Simulation summary

- orthorhombic RhGeTe in Pbca, #61: r2SCAN lattice constant a 6.390 Å, lattice constant b 6.427 Å, lattice constant c 11.60 Å, density 8.450 g/cm³, mean distance to the nearest neighbour 2.527 Å, shortest distance between two atoms 2.447 Å
- tetragonal Ni₄CoFe₅ in P4/mmm, #123: PBEsol lattice constant a 2.471 Å, lattice constant c 17.64 Å
- Chevrel-phase Mo₃S₄, sulfur-site carbon (4-fold site), 1/16 substitution: r2SCAN lattice constant a 9.373 Å, lattice constant c 10.75 Å, mean distance from the doped site to its 4 nearest neighbours 2.129 Å, change in volume per atom -0.705 %
- K2LaO6At in Fm-3m, Se substituting for At, 1 in 4: r2SCAN lattice constant a 8.597 Å, mean distance from the doped site to its 6 nearest neighbours 1.824 Å, change in volume per atom -2.492 %
- tetragonal Ga₄Cu₃Sr₂Ge in P-4m2, #115, gallium-site silicon (site 1 of 3), 25% Si doping: r2SCAN lattice constant a 4.185 Å, lattice constant c 10.67 Å, mean distance from the doped site to its 4 nearest neighbours 2.466 Å, change in volume per atom -2.242 %
- tetragonal Zn₁₁Ca in I4₁/amd, #141, zinc-site magnesium (site 1 of 3), 1/22 substitution: r2SCAN lattice constant a 10.57 Å, lattice constant c 6.758 Å, mean distance from the doped site to its 12 nearest neighbours 2.854 Å, change in volume per atom 1.521 %
- wolframite-type InVO4 in P2/c, Zr substituting for V, 1 in 4: HSE06 lattice constant a 4.797 Å, lattice constant b 5.770 Å, lattice constant c 5.003 Å, mean distance from the doped site to its 6 nearest neighbours 2.090 Å, change in volume per atom 5.726 %
- tetragonal SnMnFe₂N in P4/mmm, #123: PBEsol (remark: doubtful: the cells may be in different spin or electronic states, so their differences needn't come from the stated change) lattice constant a 3.835 Å, lattice constant c 3.833 Å
- cubic AuRhNb₆ in Pm-3, #200, gold-site cadmium, 1/4 substitution: r2SCAN lattice constant a 5.189 Å, mean distance from the doped site to its 12 nearest neighbours 2.922 Å, change in volume per atom 0.379 %
- hexagonal Zn₂Pd₃Hf₃ in P6₃/mcm, #193, zinc-site indium, 1/8 substitution: r2SCAN lattice constant a 7.866 Å, lattice constant c 5.213 Å, mean distance from the doped site to its 8 nearest neighbours 2.763 Å, change in volume per atom 1.186 %
- monoclinic Ni₄Co₂FeMn in C2/m, #12, manganese-site titanium, 1/4 substitution: PBEsol lattice constant a 8.568 Å, lattice constant b 4.940 Å, lattice constant c 4.967 Å, mean distance from the doped site to its 12 nearest neighbours 2.491 Å, change in volume per atom 0.764 %
- trigonal TiP₂O₆F₂ in P-3m1, #164: HSE06+D3 lattice constant a 5.217 Å, lattice constant c 6.023 Å, density 2.852 g/cm³, mean distance to the nearest neighbour 1.546 Å, mean spacing of the layers 6.023 Å